Calculated properties

Lu-substituted GaN in the layered hexagonal phase, kept flat, with Lu at 33.3% cation-site occupancy, on a wurtzite-phase (0001) template at +3% epitaxial strain, single quasirandom Ga₃₂Lu₁₆N₄₈ supercell by HSE06 on r2SCAN+rVV10 geometries (remark: not checked against measurements) => energy relative to the wurtzite film 233.0 meV per formula unit
layered hexagonal (held flat) ZnO with Be on 25% of the cation sites, clamped to the wurtzite phase's (0001) plane at +2% biaxial strain, one quasi-random Zn36Be12O48 cell by r2SCAN (remark: not checked against measurements) => energy relative to the wurtzite film 175.4 meV per formula unit
layered hexagonal (held flat) AlN with Zn on 16.7% of the cation sites and Si on 16.7% of the cation sites, clamped to the wurtzite phase's (0001) plane at -3% biaxial strain, one quasi-random Al32Zn8Si8N48 cell by r2SCAN+rVV10 (remark: not checked against measurements) => energy relative to the wurtzite film 688.6 meV per formula unit